DFT results

formula, symmetry, expt., functional, result
TmOCl, "R-3m, rhombohedral", -, r2SCAN+rVV10 shifted to the HSE06 gap, zero-frequency electronic refractive index 1.85; high-frequency relative permittivity 3.42; refractive index n (λ = 589 nm) 1.87; long-wavelength refractive-index anisotropy 0.022; refractive-index anisotropy at 589 nm 0.023; constringence 51
BaAgBiSe3, P21/m, -, r2SCAN shifted to the HSE06 gap with spin–orbit coupling, zero-frequency electronic refractive index 3.10; high-frequency relative permittivity 9.58; refractive index n (λ = 589 nm) 3.85; long-wavelength refractive-index anisotropy 0.175; refractive-index anisotropy at 589 nm 0.416; direct absorption onset at α = 1 μm⁻¹ 1.42 eV
C2H4N8O2Rb2, "P21/c, monoclinic", -, r2SCAN+rVV10 shifted to the HSE06 gap, zero-frequency electronic refractive index 1.66; high-frequency relative permittivity 2.77; refractive index n (λ = 589 nm) 1.69; long-wavelength refractive-index anisotropy 0.170; refractive-index anisotropy at 589 nm 0.178; constringence 37
C7H12CuN5S3, "P21/m, monoclinic", -, r2SCAN+rVV10 shifted to the HSE06 gap, zero-frequency electronic refractive index 1.85; high-frequency relative permittivity 3.41; refractive index n (λ = 589 nm) 1.89; long-wavelength refractive-index anisotropy 0.323; refractive-index anisotropy at 589 nm 0.362; constringence 25
C5H9N9O2S, P-1, -, r2SCAN+rVV10 shifted to the HSE06 gap, zero-frequency electronic refractive index 1.76; high-frequency relative permittivity 3.10; refractive index n (λ = 589 nm) 1.80; long-wavelength refractive-index anisotropy 0.412; refractive-index anisotropy at 589 nm 0.469; constringence 24
Sr3NbAs3O, Pnma, -, r2SCAN+rVV10 shifted to the HSE06 gap, zero-frequency electronic refractive index 2.78; high-frequency relative permittivity 7.70; refractive index n (λ = 589 nm) 3.81; long-wavelength refractive-index anisotropy 0.463; refractive-index anisotropy at 589 nm 1.363; direct absorption onset at α = 1 μm⁻¹ 1.92 eV
Cs2SrH4, "I4/mmm, tetragonal", -, r2SCAN+rVV10 shifted to the HSE06 gap, zero-frequency electronic refractive index 1.70; high-frequency relative permittivity 2.90; refractive index n (λ = 589 nm) 1.76; long-wavelength refractive-index anisotropy 0.003; refractive-index anisotropy at 589 nm 0.002; constringence 18
orthorhombic HoFeO3, -, "size of the birefringence = 0.042 (orthorhombic perovskite, at 633 nm)", r2SCAN+U shifted to the HSE06 gap, zero-frequency electronic refractive index 2.17; high-frequency relative permittivity 4.72; refractive index n (λ = 589 nm) 2.25; long-wavelength refractive-index anisotropy 0.050; refractive-index anisotropy at 589 nm 0.058; constringence 19